DFT results

- IrLaCa2 (Cmcm): r2SCAN+rVV10 shear modulus G 18 GPa, Young's modulus E 45 GPa
- In2Se2S (R3m): r²SCAN atomic volume 27.3 Å³/atom